Computed values

Within ωB97X-D3(BJ), the gas-phase protolysis Co(EtCp)2 + CH3OH → Co(CH3O)(EtCp) + EtCpH (EtCpH: 1-ethylcyclopentadiene) is found to have a r_Co–O (new bond in product 1) of 1.77 Å, a Mayer's bond order for the new cobalt-oxygen bond in the first-listed product of 0.94, a Hirshfeld stockholder charge on the first product's cobalt atom of 0.36 e, a newly formed H–C bond distance in product 2 of 1.11 Å and a BO_Mayer(H–C) of the new bond in product 2 of 0.92.
Within DFT-r2SCAN, a Ga atom (bonded to 3 O and 1 H; to 4 O without the defect; 1.74 Å from the defect) at an O vacancy holding one H (charge +1; as H on metal; the missing O was bonded to 2 Ga and 1 Zn; nearest metals Ga at 1.9 Å, Ga at 2.0 Å, Zn at 2.6 Å, Zn at 3.0 Å and Zn at 3.4 Å) in amorphous Ga-Zn oxide (Ga:Zn = 1:5) (remark: such values missed their lab check; a learned potential made the glass) is found to have a ⁷¹Ga quadrupolar coupling constant C_Q of 22.2 MHz and a quadrupolar asymmetry parameter η_Q of 0.36.
The carbon–hydrogen complex (C_As–H_i) in aluminium arsenide (AlAs) (charge 0, C3v symmetry, local vibrational mode: the 8th highest of 9, mostly of atoms other than the defect's H and C, in a phonon gap) was studied in DFT-r2SCAN (remark: its lab check passed, but had no case like this), where its wave number within the harmonic approximation equals 290 1/cm.
Within HSE06 on r2SCAN geometries, a Ga atom (bonded to 4 O at 1.82 to 1.89 Å) (the higher in coupling of 2 such) in amorphous InGaZnO_x (In/Ga/Zn molar ratio 3/1/1) (quenched, defect-free, sample ID 8) (remark: such values missed their lab check; a learned potential made the glass) is found to have a ⁷¹Ga quadrupolar coupling constant C_Q of 15.2 MHz.
Within rev-vdW-DF2 with HSE06 band edges, a carbon atom occupying an oxygen lattice site (C_O) in ceria (ceric oxide) (Fm-3m, no. 225) (Δμ_i = 0 for all elements, relative to the elemental phases) (remark: an unsure finite-size correction; not checked against measurements) is found to have an energy of defect formation with the Fermi level at the gap centre of 3.54 eV and an equilibrium charge state for a mid-gap Fermi level of 6 e.
Within DFT-HSE06, the gallium–silicon complex (Ga_Al–Si_Al) in theta-aluminum(III) oxide (charge 0, spin 1/2, on the Al site with 4 O at a mean 1.77 Å and the Al site with 4 O at a mean 1.77 Å, about C1 symmetry, nucleus: Al with 6 O at 1.80 to 2.02 Å, 3.28 Å from the atom with the most spin) (remark: this charge is never the stable one; the isotropic part lacks core polarization) is found to have a principal ²⁷Al hyperfine coupling of smallest magnitude of 67.5 MHz, an aluminum-27 A-tensor principal value ranked second by magnitude of 67.5 MHz and a ²⁷Al principal hyperfine constant A_ii (largest in magnitude) of 78.3 MHz.
a single Al adatom on monolayer WSe2 under 1.5% of biaxial tension was studied in DFT-PBEsol (remark: the same calculation in r2SCAN+rVV10 missed its lab check on barriers), where its lowest hopping diffusion barrier equals 0.236 eV.
Ir(111)-O(2×2) at θ_O = 1/4 ML in fcc sites, after 3.9 nm⁻² of F adsorb (surface unit cell of 1.02 nm²) was studied in RPBE//r2SCAN+rVV10 (remark: r2SCAN+rVV10 missed its lab check on level shifts), where its electron work function equals 6.75 eV and its work-function difference, modified minus unmodified surface equals 1.31 eV.
The band of the umbrella of CH3 bonded to N (mixed with the antisymmetric deformation of CH3 bonded to Si; 2 modes per cell) at the reacting site after the step SiMe3(NMe2) → SiMe3* + NMe2* on clean β-Ga2O3(010) slab (1.4 nm² supercell) was studied in DFT-PBEsol (remark: not checked against measurements; the product may have lower forms), where its I_IR per cell (E ⊥ surface) equals 1.8 km/mol.
Within rev-vdW-DF2, TaF5 adsorbed on an aluminum-terminated Al3Ta(110) slab precovered with 17.9 tantalum atoms per nm² (1.4 nm² surface supercell) (remark: an adsorbed state may be short-lived; it may split as it lands) is found to have a net Bader charge of the adsorbate of -2.06 e, an adsorption-induced work function shift Δφ of 0.11 eV and a highest harmonic wavenumber of the adsorbate of 431 1/cm.
Within HSE06-D3(BJ)//r2SCAN+rVV10, the reaction O-H* + SiCl4 + pyridine → O-SiCl3* + pyridine·HCl (first ligand exchange) on α-cristobalite SiO2(101) with 4.9 single silanols per nm² (1.63 nm² cell) (remark: not checked against measurements) is found to have a co-adsorption energy, both molecules, before reaction (negative = bound) of -1.47 eV, an energy of the separated products relative to the separated reactants of -0.93 eV, an energy of reaction ΔE_r at the most favourable site studied (reactants and products both separated) of -1.12 eV, a pre-desorption reaction energy E_rxn (vs. separated reactants) of -2.24 eV and a desorption energy of the gas-phase product of 1.31 eV.
RuOF4 on the (0001) surface of ruthenium precovered with 7.9 CO species per nm² (1.02 nm² surface supercell) was studied in RPBE//rev-vdW-DF2 (remark: the same calculation in rev-vdW-DF2 missed its lab check on clean surfaces), where its ΔE_ads (negative for stable adsorption) equals -1.09 eV and its E_ads − E_ads(clean surface), positive if weaker equals 1.90 eV.
Within r2SCAN ΔSCF on HSE06 geometries, an O atom (bonded to 2 Al at 1.72 to 1.93 Å and 1 In at 2.11 Å; 2.4 Å from the defect's centre; 0.9 Å into the amorphous Al2O3 from the interface) at an O vacancy (charge +2; 0.1 Å into the amorphous In3GaZn2O8 from the interface) in a stack of a-Al2O3 on a-In3GaZn2O8 (remark: atoms' shifts narrowly missed their lab check; one small model of the interface; includes a wider rearrangement of the stack; atoms move off their sites) is found to have a ΔE_B(O 1s) referenced to the average line position inside the a-Al2O3 layer without the defect of -0.13 eV.
An In atom (bonded to 6 O; 2.60 Å from the defect) at interstitial H (charge -1; as a hydroxyl; nearest metals Ga at 2.6 Å, Ga at 2.6 Å, In at 2.6 Å, Ga at 2.6 Å and In at 2.7 Å) in amorphous In-Ga-Zn oxide (In:Ga:Zn = 3:2:1) was studied in HSE06 on r2SCAN geometries (remark: such values missed their lab check, which had only other elements; a learned potential made the glass; it may ionize in a larger cell; metals trap two of the electrons, and in HSE06 such forms are almost never as stable as charge +1; the sign means little, as η is near 1), where its ¹¹⁵In nuclear quadrupole coupling constant (C_Q) equals 240 MHz.
Within LC-ωPBE-D3(BJ)/SMD//B3LYP-D4, the aqueous cleavage of the Si-O bond of Si(OH)3-OSi(CH3)3 (a cluster model of a silylated oxide or low-k film) by water (competing associative path, not the lowest found, 3 extra explicit waters, pure water) (remark: this method missed its lab check) is found to have a Δ‡G at 25 °C (greatest increase from the reactants or any preceding local minimum) of 101.2 kJ mol⁻¹.
Within HSE06 on r2SCAN+rVV10 geometries, Si-doped wurtzite Al0.75Sc0.25N with Si on 6.25% of cation sites and charge-compensating vacancies on 2.08% of cation sites ((0001) layer under equibiaxial strain of +1%, one Al32Sc12Si3N48 special quasi-random cell, domain-wall-free polarity inversion through the h-BN-like layered structure) is found to have a computed band gap (at the transition state) of 3.0 eV.